Q: What does r2SCAN+rVV10 give for hydroxylated m-HfO$_2$($\bar{1}$11) (2.3 terminal and 2.3 bridging OH nm⁻²) after exchange of 3.1 OH nm⁻² for Br (1.31 nm² supercell)?
A: The back-bond scission count per cell is 0.0.

Q: What does r2SCAN+rVV10 give for initially bare (110)-oriented rutile SnO$_2$ after a surface uptake of 1.6 × 10¹⁴ HCl/cm² (1.29 nm² supercell) (remark: sensitive to the slab's thickness)?
A: The back-bond scission count per cell is 0.0.

Task: estimate the r2SCAN+rVV10 result for initially bare TiN(100), after adsorbing 8.4 O per nm² (0.71 nm² cell) (remark: a rebuilt layer, which a real surface needn't reach; the slab may be too thin).
Answer: back-bond scission count per cell 13

Task: estimate the r2SCAN+rVV10 result for aluminum (111) surface, bare before adsorption, with 4.8 × 10¹⁴ Cl atoms/cm² adsorbed (0.83 nm² supercell) (remark: a rebuilt layer, which a real surface needn't reach).
Answer: back-bond scission count per cell 9

Q: What does r2SCAN+rVV10 give for a rearranged configuration of a-SiO$_2$ with surface OH after HCl adsorption at 4.1 molecules/nm² (1.45 nm² supercell) (remark: a rebuilt layer, which a real surface needn't reach; one patch of a glass that a learned potential made)?
A: The back-bond scission count per cell is 3.

Task: estimate the r2SCAN+rVV10 result for initially bare Cu(110), after adsorbing 11.2 F per nm² (0.72 nm² cell) (remark: a rebuilt layer, which a real surface needn't reach).
Answer: back-bond scission count per cell 11

Q: What does r2SCAN+rVV10 give for initially bare AlN(10-10), after replacing 2.2 N per nm² by 3 F each (0.93 nm² cell)?
A: The back-bond scission count per cell is 0.0.

Task: estimate the r2SCAN+rVV10 result for a rearranged form of amorphous Si3N4 with NH2 and NH, after replacing 0.9 NH2 per nm² by Cl (1.16 nm² cell) (remark: one patch of a glass that a learned potential made).
Answer: back-bond scission count per cell 0.0

Q: What does r2SCAN+rVV10 give for Si$_{0.5}$Ge$_{0.5}$(100)(2×1) with one H on each dimer atom and 0.8 HCl per nm² adsorbed onto it (1.23 nm² supercell) (remark: a rebuilt layer, which a real surface needn't reach; one random arrangement of the alloy)?
A: The back-bond scission count per cell is 1.

Q: What does r2SCAN+rVV10 give for Si(100)-(2×1) passivated with one H per dimer atom (two per dimer) at an adsorbed HCl coverage of 2.5 per nm² (1.18 nm² supercell) (remark: a rebuilt layer, which a real surface needn't reach)?
A: The back-bond scission count per cell is 4.

Task: estimate the r2SCAN+rVV10 result for initially clean monoclinic ZrO$_2$($\bar{1}$11) with 5.3 HF per nm² adsorbed (1.33 nm² supercell) (remark: a rebuilt layer, which a real surface needn't reach).
Answer: back-bond scission count per cell 5

Q: What does r2SCAN+rVV10 give for initially bare NiSi(010), in the setting Pnma, whose b is the shortest axis, after adsorbing 0.9 Cl per nm² (1.13 nm² cell) (remark: the starting surface has a lower form)?
A: The back-bond scission count per cell is 0.0.

Task: estimate the r2SCAN+rVV10 result for initially clean w-ZnO(10$\bar{1}$0) after exchanging 0.7 O per nm² for 2 F each (1.34 nm² supercell).
Answer: back-bond scission count per cell 0.0

Q: What does r2SCAN+rVV10 give for H adsorbed on clean diamond C(100)-2×1 with unbuckled dimers, 11.9 atoms/nm² (1.01 nm² supercell) (remark: r2SCAN+rVV10's magnetism here may be an artefact)?
A: The back-bond scission count per cell is 0.0.

Task: estimate the r2SCAN+rVV10 result for initially clean amorphous InGaZnO$_4$ after adsorption of 0.9 HBr/nm² (1.16 nm² supercell) (remark: one patch of a glass that a learned potential made).
Answer: back-bond scission count per cell 0.0

Task: estimate the r2SCAN+rVV10 result for initially bare Ir(100), after adsorbing 10.2 H per nm² (1.18 nm² cell).
Answer: back-bond scission count per cell 0.0